Calculated properties

At the TASK on r²SCAN geometries level, Ga-doped SiGe (F-43m, 8.7×10²⁰ cm⁻³, 3.7% of Si sites substituted) (ordered alloy, periodic array of neutral dopants, at the undoped r2SCAN lattice, no spin-orbit coupling) (remark: not checked against measurements) shows an E_V − E_F (undoped host with the same number of holes in jellium) of 0.364 eV.
According to TASK on r²SCAN geometries, Mg-doped InAs (F-43m, 2.8×10²⁰ cm⁻³, 1.56% of In sites substituted) (periodic array of neutral dopants, at the undoped r2SCAN+rVV10 lattice, no spin-orbit coupling) (remark: not checked against measurements) has an E_V − E_F (undoped host with the same number of holes in jellium) of 0.119 eV.
At the HSE06 on r²SCAN+rVV10 geometries level, 2H-MoSe₂ (P63/mmc) substitutionally doped with tantalum to 6.7×10²⁰ cm⁻³ (4.17% of the molybdenum sites) (bulk layered crystal, periodic array of neutral dopants, at the undoped r2SCAN+rVV10 lattice, no spin-orbit coupling) (remark: not checked against measurements; the sampled k-points may miss some valleys) shows a depth of the Fermi level below the VBM of 0.275 eV and a conduction band edge energy measured from the Fermi level of 1.602 eV.
According to TASK on r²SCAN geometries, Mg-doped InAs (F-43m, 6.25% of In sites substituted, 1.1×10²¹ cm⁻³) (periodic array of neutral dopants, at the undoped r2SCAN+rVV10 lattice, no spin-orbit coupling) (remark: not checked against measurements) has a Fermi level penetration into the valence band (rigid bands of the pure host, same hole density) of 0.292 eV and a rigid-band DOS at E_F of the host at the same p-type carrier concentration of 6.1e+21 per eV per cm³.
At the r²SCAN on r²SCAN+rVV10 geometries level, V-substituted 2H-MoS₂ (P63/mmc, 12.5% of the Mo sublattice, 2.3×10²¹ dopants/cm³) (bulk layered crystal, periodic array of neutral dopants, at the undoped r2SCAN+rVV10 lattice, no spin-orbit coupling) (remark: not checked against measurements) shows an E_V − E_F (undoped host with the same number of holes in jellium) of 0.700 eV.
According to TASK on r²SCAN+rVV10 geometries, 2H-MoSe2 (P63/mmc) with Nb on 12.5% of the Mo sites (2.0×10²¹ cm⁻³) (bulk layered crystal, periodic array of neutral dopants, at the undoped r2SCAN+rVV10 lattice, no spin-orbit coupling) (remark: not checked against measurements) has a Fermi level penetration into the valence band (rigid bands of the pure host, same hole density) of 0.478 eV and a rigid-band DOS at E_F of the host at the same p-type carrier concentration of 1.4e+22 per eV per cm³.
According to r2SCAN meta-GGA, Cd-doped GaAs (F-43m, 6.25% of Ga sites substituted, 1.4×10²¹ cm⁻³) (periodic array of neutral dopants, at the undoped r2SCAN lattice, no spin-orbit coupling) (remark: not checked against measurements) has a depth of the Fermi level below the VBM of 0.308 eV and a conduction band edge energy measured from the Fermi level of 1.193 eV.
At the r2SCAN meta-GGA level, Si-doped InAs (F-43m, 5.6×10²⁰ cm⁻³, 3.12% of As sites substituted) (periodic array of neutral dopants, at the undoped r2SCAN+rVV10 lattice, no spin-orbit coupling) (remark: not checked against measurements) shows an E_V − E_F (undoped host with the same number of holes in jellium) of 0.181 eV.
According to r2SCAN meta-GGA, Fd-3m Si_(1−x)Al_x with x = 0.463% (2.3×10²⁰ substitutional Al atoms per cm³) (periodic array of neutral dopants, at the undoped r2SCAN lattice, no spin-orbit coupling) (remark: not checked against measurements) has a depth of the Fermi level below the VBM of 0.110 eV and a conduction band edge energy measured from the Fermi level of 0.857 eV.
According to r2SCAN meta-GGA, Si3Ge (P-4m2) with Ga on 4.17% of the Si sites (1.5×10²¹ cm⁻³) (ordered alloy, periodic array of neutral dopants, site beside 2 Si and 2 Ge, at the undoped r2SCAN lattice, site symmetry mm2, no spin-orbit coupling) (remark: not checked against measurements; another form is close in energy, and other methods may prefer it) has a Fermi level penetration into the valence band (rigid bands of the pure host, same hole density) of 0.430 eV and a rigid-band DOS at E_F of the host at the same p-type carrier concentration of 5.9e+21 per eV per cm³.
At the r2SCAN meta-GGA level, 4H-SiC (P63mc) doped with 3.8×10²⁰ cm⁻³ B (0.781% of the Si sublattice) (periodic array of neutral dopants, site beside 4 C (hexagonal), at the undoped r2SCAN lattice, site symmetry 3m, no spin-orbit coupling) (remark: not checked against measurements; another form is close in energy, and other methods may prefer it) shows an E_V − E_F (undoped host with the same number of holes in jellium) of 0.085 eV.
At the TASK on r²SCAN geometries level, crystalline Si₃Ge (P-4m2) with 2.5×10²⁰ cm⁻³ of Al impurities at 0.694% Si-site occupancy (ordered alloy, periodic array of neutral dopants, site beside 2 Si and 2 Ge, at the undoped r2SCAN lattice, site symmetry mm2, no spin-orbit coupling) (remark: not checked against measurements; another form is close in energy, and other methods may prefer it) shows an E_V − E_F (undoped host with the same number of holes in jellium) of 0.164 eV.